Calculated properties

WTa3C4 (Pm-3m, No. 221) / PBE (remark: doubtful: it includes the strain energy of another functional's geometry) / E_f -0.43 eV per atom
Al4N3P (P-6m2) / PBE+D3(BJ) / calculated band gap 0.97 eV